Within r2SCAN+SOC, ZrTaC [P2/m, monoclinic] (remark: doubtful: it includes the strain energy of another functional's geometry) is found to have a mixing energy relative to Zr2C and Ta2C in the P-3m1 structure of 46.84 meV/atom.
ZrTa7C4 [P3m1, trigonal] was studied in PBEsol (remark: doubtful), where its mixing energy relative to Zr2C and Ta2C in the P-3m1 structure equals 17.76 meV/atom.